{"formula": "diamond cubic Si", "case": "Ti_Si, overall spin moment 0 μB when the defect charge is 0, 1 μB when it is -1", "xc": "r²SCAN", "remark": "one charge would lose its carrier to a band; such values missed their lab check", "E(q = 0, R_eq of q = -1) − E(q = 0, R_eq of q = 0) [eV]": 0.02, "HR factor, q = 0, starting at the q = -1 geometry": 0.90, "effective vibrational energy ħΩ of the charge 0 state along the 0/-1 configuration coordinate [meV]": 26, "E(q = -1, R_eq of q = 0) − E(q = -1, R_eq of q = -1) [eV]": 0.02, "HR factor, q = -1, starting at the q = 0 geometry": 0.89, "effective vibrational energy ħΩ of the charge -1 state along the 0/-1 configuration coordinate [meV]": 25}